Within r2SCAN, V_O + F near the interface of a-Al2O3 on a-SiO2 (0.5 Å from interface 2 on the amorphous Al2O3 side) (remark: one site in one model; includes a wider rearrangement of the stack; a lower structure may be missing; not checked against measurements) is found to have a binding energy (positive if bound) relative to a free F atom (Fermi level at the VBM of amorphous Al2O3) of 4.33 eV and a binding energy (positive if bound) relative to a free F atom (Fermi level at mid-gap of amorphous Al2O3) of 6.52 eV.
an O vacancy with added F near the interface of amorphous Al2O3 on β-Ga2O3(-201) (site 3.3 Å deep in the β-Ga2O3 layer from interface 1) was studied in HSE06 (remark: one site in one model; not checked against measurements), where its binding energy (positive if bound) relative to a free F atom (charge +1 before and after) equals 6.27 eV, its binding energy (positive if bound) relative to a free F atom (Fermi level at the VBM of β-Ga2O3) equals 3.01 eV, its binding energy (positive if bound) relative to a free F atom (Fermi level at mid-gap of β-Ga2O3) equals 5.11 eV and its binding energy (positive if bound) relative to a free F atom (Fermi level at the CBM of β-Ga2O3) equals 4.94 eV.
Within HISS, a Ga dangling bond (backed by three N) after F addition, near the interface of Si3N4 on the polar faces of Al0.25Ga0.75N (interface 1: metal-face Al0.25Ga0.75N(0001)/Si3N4, 0.6 Å into Al0.25Ga0.75N) (remark: one site in one model; the defect moves or rebonds away from this site; the site was built around H, so may be tight; a lower structure may be missing; the passivant also bonds to other atoms; not checked against measurements) is found to have a binding energy (positive if bound) relative to a free F atom (Fermi level at the CBM of Al0.25Ga0.75N) of 4.64 eV.
Within HISS, a V_N–F complex near the Si3N4/polar GaN interface (interface 1, GaN (0001) (Ga face)/amorphous Si3N4, d = 5.1 Å into the Si3N4) (remark: one site in one model; includes a wider rearrangement of the stack; the carrier is trapped on other atoms nearby; not checked against measurements) is found to have a binding energy (positive if bound) relative to a free F atom (charge +2 before and after) of 4.93 eV.